Computed values

At the r2SCAN+rVV10 level, Bi3SnPt2 (Pm) shows a magnetization M of 0.0 μB per atom.

According to r2SCAN+rVV10, Pb2SrP2 (P6_3/mmc) has a magnetization M of 0.0 μB per atom.

At the r2SCAN+D4 level, IrTeBr (P3m1) shows a magnetization M of 0.0 μB per atom.

At the PBE level, VO (Pmmn) shows a magnetization M of 0.0 μB per atom.

According to r2SCAN+U+rVV10, CrRb3Cl5 (C2/c) (remark: the magnetic order is undecided) has a magnetization M of 0.4 μB per atom.

According to r2SCAN, CuNi5Mg2B (I4/mmm) has a magnetization M of 0.0 μB per atom.

At the r2SCAN+rVV10 level, MoCrCoO6 (P4_2nm) shows a magnetization M of 0.0 μB per atom.

According to PBE, CoMn3B4 (Pm) has a magnetization M of 0.7 μB per atom.

At the r2SCAN+rVV10 level, MnBi2O4 (P2_1) shows a magnetization M of 0.0 μB per atom.

At the r2SCAN+rVV10 level, Cs6PI3 (R-3c) shows a magnetization M of 0.0 μB per atom.

According to r2SCAN, Co3CrO8H4 (P2_12_12_1) has a magnetization M of 0.0 μB per atom.

According to r2SCAN+rVV10, Sn2TaO2F5 (P-1) has a magnetization M of 0.0 μB per atom.

According to r2SCAN, Fe4MnLi3O8 (P-42m) has a magnetization M of 0.0 μB per atom.

According to HSEsol, NaSc2InSe4 (C2/m) has a magnetization M of 0.0 μB per atom.

At the r2SCAN level, CuRh9 (R-3m) shows a magnetization M of 0.0 μB per atom.

According to r2SCAN+U, Li8V9O40As7 (Pm) (remark: the magnetic order is undecided) has a magnetization M of 0.0 μB per atom.

According to LDA, Ta2NiBe2 (P4/mbm) has a magnetization M of 0.0 μB per atom.

According to r2SCAN+rVV10, Pb2OF2 (P42/nmc) has a magnetization M of 0.0 μB per atom.

According to r2SCAN+rVV10, TaHfTe (P4/nmm) has a magnetization M of 0.0 μB per atom.

At the r2SCAN+rVV10 level, AgKCl2 (P6_3mc) shows a magnetization M of 0.0 μB per atom.

According to r2SCAN+rVV10, RbAuCl3 (P42/mnm) has a magnetization M of 0.0 μB per atom.

At the r2SCAN+rVV10 level, AuPd2CsS4 (C2/m) shows a magnetization M of 0.0 μB per atom.

According to r2SCAN, Sr3ZnCoO6 (R-3c) (remark: the magnetic order is undecided) has a magnetization M of 0.1 μB per atom.

According to PBE, Na4BaTe3 (R-3m) has a magnetization M of 0.0 μB per atom.

At the r2SCAN+D3 level, YSeCl (Pnma) shows a magnetization M of 0.0 μB per atom.

According to PBE, CaRbSb (P4/nmm) has a magnetization M of 0.0 μB per atom.

At the r2SCAN+rVV10 level, Li7AsTe2 (P6_3/mmc) shows a magnetization M of 0.0 μB per atom.

At the r2SCAN+rVV10 level, SmBiPo (P4/nmm) (remark: 4f moments left out) shows a magnetization M of 0.0 μB per atom.

According to HSE06+D3, Cs2S (P6_3/mmc) has a magnetization M of 0.0 μB per atom.

At the r2SCAN level, Ni5Ca2B4 (C2/m) shows a magnetization M of 0.0 μB per atom.

At the r2SCAN level, Mo3Ti2As4 (C2/m) shows a magnetization M of 0.0 μB per atom.

According to r2SCAN+rVV10, CsLuHf2O6 (P-1) has a magnetization M of 0.0 μB per atom.